(111)-oriented silicon with its outermost atoms capped 1:1 by OH, Mo atom (in Cl2MoO2; bonded to 2 O and 2 Cl, and to 2 O of the surface) of reacted MoO2Cl2 (split into Cl2MoO (on O) and O (on Si)), adsorbed at an areal density of 0.87/nm² by PBEsol ΔSCF on r²SCAN+rVV10 geometries (remark: not checked against measurements; an idealized termination; other products may be lower; less sure, as electrons probably drifted into a level that the hole pulls down; less sure for a transition metal in a compound) => Mo 3d5/2 core-level shift (CLS) referenced to Mo with 2 O and 2 Cl neighbors in the free MoO₂Cl₂ molecule -4.94 eV
pristine bixbyite-type In₂O₃(111), Mo atom (bonded to 6 F, and to O of the surface) of intact adsorbed MoF6, adsorbed at an areal density of 0.56/nm² by r²SCAN ΔSCF on r²SCAN+rVV10 geometries (remark: not checked against measurements; partly dissociated, with a bond stretched by over 18%; at best metastable, as a reacted form is lower; a bond of the surface opens; less sure, as electrons probably drifted into a level that the hole pulls down; less sure for a transition metal in a compound) => XPS chemical shift of Mo 3d5/2 vs. Mo bonded to 6 F in MoF₆(g) -4.57 eV, Mo 3d5/2 BE shift due to final-state effects, referenced to Mo with 6 bonded F neighbors in MoF₆ vapor -2.35 eV
0.25 ML O(hcp)/Ru(0001)-(2×2), Mo atom (bonded to 3 C, and to O and 3 Ru of the surface) of intact adsorbed Mo(C6H6)2, adsorbed at an areal density of 0.99/nm² by PBEsol ΔSCF on r²SCAN+rVV10 geometries (remark: not checked against measurements; partly dissociated, with a bond stretched by over 18%; at best metastable, as a reacted form is lower; a bond of the surface opens; less sure for a transition metal in a compound) => XPS chemical shift of Mo 3d5/2 vs. Mo bonded to 12 C in Mo(C₆H₆)₂(g) (adsorbate-free surface work function added) 0.78 eV
bare Co(0001), Mo atom (in Cl2Mo; bonded to 2 Cl, and to 4 Co of the surface) of the adsorbed product of the step MoCl3* → MoCl2* + Cl* (earlier: MoCl5 dissociates at its bond to Cl, then the fragment gives Cl to the face), coverage 1.19 per nm² by PBEsol ΔSCF on r²SCAN+rVV10 geometries (remark: not checked against measurements; the product may have lower forms; about the mean of a spin-split line; less sure for a transition metal in a compound) => vacuum-referenced Mo 3d5/2 binding-energy shift from Mo bonded to 6 C in gas-phase molybdenum hexacarbonyl (using the adsorbate-free surface's work function) -1.57 eV
a-Ta₂O₅ with OH coverage of 4.7 nm⁻², Mo atom (bonded to 2 O and 2 Cl, and to 2 O of the surface) of intact adsorbed MoO2Cl2, adsorbed at an areal density of 0.79/nm² by HSE06 ΔSCF on r²SCAN+rVV10 geometries (remark: not checked against measurements; one small patch, and a learned potential made the glass; the surface is metastable, as it has a lower form; less sure, as electrons probably drifted into a level that the hole pulls down; less sure for a transition metal in a compound) => Mo 3d5/2 core-level shift (CLS) referenced to Mo with 2 O and 2 Cl neighbors in the free MoO₂Cl₂ molecule -1.98 eV